DFT-PBEsol run on In2Sn2BiSb in P-4m2, #115 (remark: doubtful) finished: density of states within about 0.4 eV of the Fermi level = 0.325 states/eV per atom
PET-MAD-S 1.6 (machine-learned potential) run on Ag2In2TeS3 in C2, #5 finished: volume = 27 Å³/atom
PET-OMAD-S (machine-learned potential) run on BaRu2BP in I4mm, #107 finished: shear modulus (Hill average) = 52.38 GPa, Young's modulus (Hill average) = 131.4 GPa, elastic constant C11 = 204.7 GPa, elastic constant C12 = 68.35 GPa, elastic constant C13 = 43.97 GPa, elastic constant C33 = 118.5 GPa
DFT-r2SCAN run on Hf3NbAl2C2 in P3m1, #156, neutral C interstitial (C_{i}), 32-atom supercell, referenced to the pure elements finished: formation energy = 1.1 eV
DFT (LDA) run on Sc3Bi2Se in C2/m, #12, neutral Bi monovacancy (VBi) (site 3 of 3), supercell size: 36 atoms finished: density of states within about 0.4 eV of the Fermi level = 0.538 states/eV per atom
SCAN+rVV10 run on Mn5FeGe3 in P63/mcm, #193, neutral Ge monovacancy (VGe), supercell size: 36 atoms finished: density of states within about 0.4 eV of the Fermi level = 0.615 states/eV per atom, spin polarisation near the Fermi level = -39.19 %, net spin moment of the cell = 79.13 μB, largest spin moment on one atom = 3.644 μB
DFT-r2SCAN run on β-magnesium molybdate, Pb-for-Mo substitution (PbMo) (site 1 of 2), sublattice concentration 1/4 finished: onset of strong absorption (10 per μm) = 4.129 eV, reflectance at 589 nm = 13.18 %, refractive index at 589 nm = 2.137, extinction coefficient at 589 nm = 0.076, refractive index at 193 nm = 1.768, extinction coefficient at 193 nm = 0.721
MACE-MPA-0 (machine-learned potential) run on SrMg2O3(100) in Immm, #71, slab thickness = 6.7 Å finished: surface energy = 1.2 J/m2
MACE-MPA-0 (machine-learned potential) run on WSTe in F-43m, #216 finished: formation energy = -0.5 eV/atom
PET-OMat-S (machine-learned potential) run on Ta3W in P4/mmm, #123, Hf-for-W substitution (HfW), sublattice concentration 1/8 finished: substitution energy = 0.5 eV
MVS run on Mg2LaPd(100) in Cmcm, #63, slab thickness = 10.7 Å finished: density of states within about 0.2 eV of the Fermi level = 0.678 states/eV per atom
DFT-HSE06 run on Na2AgCl3(100) in I4/mmm, #139, slab thickness = 7.8 Å finished: computed band gap = 3.9 eV
DFT-PBEsol run on Ga4Al2N5P in Cm, #8, neutral Ga monovacancy (VGa) (site 1 of 4), supercell size: 36 atoms (remark: doubtful) finished: net spin moment of the cell = 1 μB
r2SCAN+rVV10 run on Pt3NiCu4 in Amm2, #38, neutral Cu monovacancy (VCu) (next to 7 Cu, 1 Ni and 4 Pt), supercell size: 32 atoms finished: density of states within about 0.4 eV of the Fermi level = 0.804 states/eV per atom, spin polarisation near the Fermi level = -32.19 %, net spin moment of the cell = 3.798 μB, largest spin moment on one atom = 0.775 μB
DFT-PBEsol run on B2Al3N5 in Imm2, #44 finished: volume = 9 Å³/atom
DFT (LDA) run on aluminum oxychloride, 2D sheet finished: electron affinity = 4.1 eV